DFT results

H-terminated Si(111) (one H per surface Si) after addition of 1.7 HF per nm², recoil ejection of F from the surface, momentum imparted along the outward normal to F lying 0.10 Å below the uppermost atom and held to the surface by 1 F-Si bond, 1.15 nm² surface cell at 0 K
functional: r2SCAN
remark: Bader's method divides the host's own bonds unreliably
average Bader charge on the bonded Si neighbours prior to recoil: 2.07 e

adsorbed F atom on the Al-terminated Al3Ta(110) surface precovered with 2.9 C2H5/nm², slab cell with a surface area of 1.4 nm²
functional: rev-vdW-DF2
remark: this method missed its lab check on clean surfaces
ΔE_ads (negative for stable adsorption): -5.43 eV
E_ads − E_ads(clean surface), positive if weaker: 0.15 eV

InGaZnO4 (space group P2/m), nearest-neighbor Li_{Zn}–Mg_{Zn} pair, Ga and Zn ordered in rows, charge 0, spin 1/2, about C1 symmetry, nucleus: Ga with 5 O at 1.87 to 2.11 Å, 1.91 Å from the atom with the most spin
functional: PBEsol on HSE06 geometries
remark: the isotropic part lacks core polarization
isotropic hf interaction constant a of ⁶⁹Ga: -68.5 MHz
⁶⁹Ga anisotropic hyperfine parameter b (A∥ = a + 2b): -0.93 MHz

w-Al0.67Sc0.33N(0001) capacitor (Pt(111) electrodes, shorted, V = 0), 8 cation planes thick, ordered alloy with zigzag chains of the rarer cation, fcc Pt strained to fit the film, abrupt single-domain model, polarized from bottom to top, with one N vacancy in the outermost layer at the top interface, one per 55 Å², neutral cell
functional: PBEsol on r2SCAN+rVV10 geometries
remark: not checked against measurements
uncorrected vacancy formation energy referenced to N2 at 0 K: 1.79 eV